Simulation summary

underdense amorphous InGaZnO4 of density 5.53 g/cm³, Ga atom (bonded to 4 O at 1.76 to 1.90 Å), defect-free, melt-quenched sample 5; LAK on r2SCAN geometries (remark: such values missed their lab check; a learned potential made the glass); ⁷¹Ga quadrupolar coupling constant C_Q -26.5 MHz